DFT results

derived from a search for surface states (r2SCAN+rVV10) predicts that orthorhombic GaMg$_{2}$SbN$_{4}$ (space group Pmn2$_{1}$, No. 31) (remark: may differ on a face or cut of like energy) has a fraction of the bulk semilocal band gap retained at the surface of 94 %.
r²SCAN predicts that monoclinic Zn$_{3}$SeS$_{2}$ (010) (space group Cc, No. 9) has an E$_{surf}$ of 0.47 J m⁻².
r2SCAN, from the Fermi surface gives cubic Np-Al compound NpAl$_{3}$ (space group Pm-3m, No. 221) a mean intraband plasma frequency of 3.63 eV.
r²SCAN predicts that orthorhombic Lu$_{3}$SiC (space group Cmcm, No. 63) has an enthalpy of formation of -0.64 eV/atom.
r²SCAN gives trigonal Pb$_{3}$TeSe$_{2}$ (space group P-3m1, No. 164) an absolute CBM offset between spin channels of 0.00 eV, a splitting between the lowest and next conduction bands at the conduction band minimum of 1.01 eV, a closest approach in energy of the top valence band to the next lower band around the VBM of 0.74 eV, a smallest principal effective mass of holes of 0.15 m0, a hole effective mass in the heaviest direction of 0.16 m0 and an energy separation between the VBM and the opposite-spin valence band edge of 0.00 eV.
LDA predicts that a (110)-oriented surface of orthorhombic Nb$_{5}$Ge (niobium germanide) (space group Cmmm, No. 65) has an E$_{surf}$ of 2.38 J m⁻².
the study of a defect (r2SCAN, against HSE06's band edges) gives interstitial Cu in chalcopyrite ZnSiAs2 (space group I-42d) a ΔH$_{f}$ of the defect at E$_{F}$ = E$_{VBM}$ + E$_{g}$/2 in its most favorable growth limit of 1.74 eV and an E$_{f}$(Cu_i) at E$_{F}$ = E$_{VBM}$ + E$_{g}$/2 with μ_Cu at its elemental value of 1.74 eV.
r2SCAN+rVV10 gives a (100)-oriented surface of orthorhombic La$_{3}$GaO$_{6}$ (lanthanum gallium oxide) (space group Cmc2$_{1}$, No. 36) an ionization potential (semilocal DFT) of 2.80 eV and a semilocal EA of -1.60 eV.
HSE gives tetragonal CdTl$_{2}$Br$_{2}$Cl$_{2}$ (space group I4/mmm, No. 139) a calculated min. direct gap of 3.85 eV.
r2SCANh predicts that cubic Ca$_{24}$Ti$_{3}$SnO$_{32}$ (calcium titanium tin oxide) (space group Pm-3m, No. 221) has a calculated band gap of 5.03 eV.
optB86b-vdW predicts that rhombohedral Sb$_{2}$TeSe$_{2}$ (space group R3m, No. 160) has a density ρ of 6.08 g cm⁻³ and an energy relative to the most stable decomposition products of -2 meV per atom.
r²SCAN gives monoclinic LiGeF$_{5}$ (110) (space group C2/c, No. 15) a ΔE$_{ads}$(CO) with the XC functional of this run of -0.226 eV and a bond length of adsorbed CO of 1.123 Å.